DFT results

## SiO2 layer on the (111) surface of silicon, Si dangling bond (backed by three O) (charge 0; spin moment 1 μB; 4.8 Å into the amorphous SiO2 from the interface; nearest its centre are Si at 0.0 Å, O at 1.6 Å and O at 1.6 Å) in a stack
PBEsol on HSE06 geometries results
remark: atoms' shifts narrowly missed their lab check; one small model of the interface
initial-state O 1s binding-energy shift caused by the defect (mean over 2 atoms 3.7 Å from the defect's centre): 0.00 eV
initial-state O 1s binding-energy shift caused by the defect (mean over 3 atoms 3.8 Å from the defect's centre): 0.00 eV
initial-state Si 2p binding-energy shift caused by the defect (one atom 3.8 Å from the defect's centre): 0.00 eV
initial-state O 1s binding-energy shift caused by the defect (one atom 3.9 Å from the defect's centre): 0.01 eV